Simulation summary

compound; symmetry; system; functional; remark; result
Pb3S2Te(010) slab; C2/c; 13.0 Å slab; LDA; doubtful: it includes the strain energy of another functional's geometry; surface energy 0.37 J/m²
Ca6Pt5Ag(010) slab; Cmmm; 7.3 Å slab; HSE06; doubtful; WF 2.99 eV
PbTe2(001) slab; Pnnm; 11.8 Å slab; PET-OMat-S (machine-learned potential); -; surface energy 0.23 J/m²
La2Rh2In; Cmce; -; SOGGA; doubtful: it includes the strain energy of another functional's geometry; heat of formation -0.62 eV atom⁻¹
TaGaOCl4; C2; 2D slab, 2 monolayers; PBEsol; -; calculated E_g 1.85 eV
Ba2Pd3AuSn4; P-4m2; point defect Pd_i⁰, 30-atom supercell, referenced to the pure elements; PET-OMat-S (machine-learned potential); -; defect formation enthalpy ΔH_f 0.17 eV
hexagonal TaB2; -; point defect Br_B, sublattice concentration 1/16; r2SCAN; -; "average bond length at the dopant site (3 nearest neighbors) 2.519 Å; atomic volume change ΔΩ/Ω_0 12.34 %"
eta-Ti3N2; R-3m; (11-20) surface, 8.9 Å film; rMS-RPBEl; -; N(E) within ~0.2 eV of E_F 0.552 states/eV per atom
SrPd3Au2; P6/mmm; La substituting for Sr, 1 in 6; PBEsol; -; N(E) within ~0.4 eV of E_F 0.556 states/eV per atom
Co4Pt3; I4/mmm; (101) surface, 7.9 Å film; r2SCAN+rVV10; doubtful: it includes the strain energy of another functional's geometry; surface energy 2.58 J/m²
V4N2PAs; P-6m2; (11-20) surface, 7.5 Å film; HSE06; doubtful: it includes the strain energy of another functional's geometry; surface energy 1.55 J/m²
Au4Ag5In; -; slab model of the (100) surface, thickness ≈ 7 Å, indices referred to the ordered cell, Pt substituted for the outermost Ag; vdW-DF-C09; doubtful; N(E) within ~0.2 eV of E_F 0.272 states/eV per atom
Tl5BiTe4; C2/m; (110) surface, 8.8 Å film; HISS; -; conduction band minimum below the vacuum level 3.38 eV
cubic SrTiO3; Pm-3m; Y substituting for Ti, 1 in 8; r2SCAN+rVV10; -; substitution energy E_sub 3.75 eV
VCr3(010) slab; Cmcm; 8.0 Å slab; LDA; doubtful: it includes the strain energy of another functional's geometry; surface energy 3.65 J/m²
Mg2Cd3Se2Te3; Cm; -; PBEsol; -; "Hill-averaged shear modulus G_H 13.89 GPa; aggregate Young's modulus Y (VRH) 37.57 GPa; VRH Poisson's ratio 0.352; polycrystalline longitudinal sound velocity 3.500 km/s; transverse acoustic velocity v_T in polycrystalline form 1.671 km/s"
CaTaIr; P4/nmm; -; HSE06; -; calculated E_g 0.00 eV
Zr5Ag; P4/mmm; -; mBEEF; -; N(E) within ~0.4 eV of E_F 1.061 states/eV per atom
Nb3CN2; P-6m2; O substituting for N (site 2 of 3), 1 in 16; PBEsol; -; substitution energy E_sub -1.66 eV
Y3ZnGa2(10-10) slab; P-3m1; 8.6 Å slab; HSE06; -; calculated E_g 0.00 eV
Ta3MoSi2(110) slab; Fmm2; 8.7 Å slab; vdW-DF3-opt2; -; calculated E_g 0.00 eV
FeIr4; C2/m; point defect Zn_Fe, sublattice concentration 1/6; r2SCAN+rVV10; -; "N(E) within ~0.4 eV of E_F 0.758 states/eV per atom; spin polarization near E_F 1.13 %; net spin magnetisation per cell 3.421 Bohr magnetons; max. atomic spin moment m_s 3.230 Bohr magnetons"
GaAl3P2Sb2; Cm; -; SevenNet-l3i5+D3(BJ) (machine-learned potential); -; θ_D from the mean sound velocity 315.1 K
In5Ga2Te5Se2; P1; point defect V_In⁰ (site 2 of 5), 42-atom supercell, referenced to the pure elements; HSE06; doubtful: it includes the strain energy of another functional's geometry; defect formation enthalpy ΔH_f -0.14 eV
GaI2; C2/m; Si substituting for Ga, 1 in 8; HSE06+D3(BJ); -; "calculated largest gap near E_F 1.062 eV; calculated energy gap between occupied and unoccupied states 0.000 eV"
Sc3InHf2N6; Pm; point defect Sc_Hf⁰ (site 1 of 2), supercell of 24 atoms; r2SCAN; -; N(E) within ~0.4 eV of E_F 0.162 states/eV per atom
CaCuSn; P4/nmm; (100) surface, 8.9 Å film; SOGGA; doubtful: it includes the strain energy of another functional's geometry; surface energy 0.97 J/m²
Sb2O3; Pccn; (001) surface, 5.4 Å film; r2SCAN; -; ionisation energy 6.08 eV
half-Heusler TiPtGe; F-43m; Cr substituting for Ti, 1 in 8; rev-vdW-DF2; -; "net spin magnetisation per cell 2 Bohr magnetons; max. atomic spin moment m_s 2.478 Bohr magnetons"
Fe2NiGa(100) slab; I4/mmm; 6.9 Å slab; LDA; -; "N(E) within ~0.2 eV of E_F 0.983 states/eV per atom; spin polarization near E_F -46.11 %; max. atomic spin moment m_s 2.580 Bohr magnetons"
Y6ZnGeN8; P-42m; point defect V_N⁰ (next to 1 Ge), supercell of 32 atoms; HSE06; -; "calculated energy gap between occupied and unoccupied states 0.594 eV; net spin magnetisation per cell 1 Bohr magnetons; max. atomic spin moment m_s 0.069 Bohr magnetons"
Sc6Pd5In; C2/m; neutral Pd vacancy (site 1 of 3), 24-atom cell, from the pure elements; PET-OMAD-S (machine-learned potential); -; defect formation enthalpy ΔH_f 2.23 eV